Computed values

According to GGA-PBEsol, Zr2Ge (I4/mcm) has a DOS within ~0.4 eV of E_F of 0.580 states/eV per atom.
At the r²SCAN level, the (10-10) surface of Zr2Pd4ZnAl (P-3m1) (7.4 Å film) shows a surface formation energy of 2.03 J m-2.